{"compound": "peroxide-type STH defect (q = +2) in a-InGaZnO (In/Ga/Zn = 2/3/1)", "system": "mean value for sites at the upper valence band edge, Fermi level at E_c, measured from the defect-free film", "method": "DFT-HSE06", "remark": "a learned potential made the glass; not checked against measurements, and a related check on crystals missed", "E_f (q = +2) [eV]": 3.70}
{"compound": "Co (cobalt metal)", "space_group": "P63/mmc", "system": "(0001) cleavage through a layer of substitutional Ga on Co sites, 4.78 Ga atoms/nm² (1 per 4 primitive surface cells), charge-neutral supercell, cleaved between atomic layers 1.98 Å apart", "method": "DFT-PBEsol", "cohesive stress at a rigid separation of 0.25 Å [GPa]": 25.9, "cohesive stress at a rigid separation of 0.45 Å [GPa]": 32.2, "cohesive stress at a rigid separation of 0.52 Å [GPa]": 32.6, "cohesive stress at a rigid separation of 0.65 Å [GPa]": 31.6, "cohesive stress at a rigid separation of 0.9 Å [GPa]": 26.8, "cohesive stress at a rigid separation of 1.4 Å [GPa]": 15.6}
{"compound": "the gas-phase dissociation HNEt2 → CH3CHNHCH2CH3 + H", "system": "parent molecule: diethylamine", "method": "ωB97M-V//ωB97X-D3(BJ)", "remark": "not checked against measurements", "D_0 [eV]": 3.84}
{"compound": "neutral F atom interacting with a neutral Pb atom in vacuum", "system": "energy: CM frame, scattering: classical, potential: repulsive part, state: lowest found", "method": "scalar-relativistic CCSD(T)", "remark": "not checked against measurements", "elastic momentum-transfer cross section Q_m at 100 eV [Å²]": 3.52, "elastic momentum-transfer cross section Q_m at 300 eV [Å²]": 2.14, "elastic momentum-transfer cross section Q_m at 1000 eV [Å²]": 1.10, "elastic momentum-transfer cross section Q_m at 3000 eV [Å²]": 0.535}